[r2SCAN+rVV10] Ca3AsN [Pm-3m]: shear modulus = 58 GPa, Young's modulus = 136 GPa
[r2SCAN meta-GGA] Sc2SnTe [R-3m]: volume = 26 Å³/atom